compound	space group	theory	heat of formation [eV/atom]
Al$_2$Ca$_3$SrSi$_6$	P$\bar{3}$m1	DFT (r2SCAN)	-0.39